DFT results

compound; space group; system; functional; result
monoclinic BeAs₂O₆; C2; -; DFT (r2SCAN); "hole self-trapping energy 0.78 eV; depth of the self-trapped hole's level 2.10 eV; depth of the level of a hole self-trapped on O 2.10 eV"
chalcopyrite BeSiAs₂; I-42d; -; hybrid DFT (HSE06); volume 18.9 Å³ per atom
cubic MgIr₈Ga₇; Pm-3m; (100) slab; DFT (r2SCAN); surface energy 1.88 J/m²
LuAcS3; Cmcm; -; r2SCAN+rVV10; "density 6.76 g/cm³; energy above competing phases 10 meV/atom; cohesive energy 6.02 eV/atom"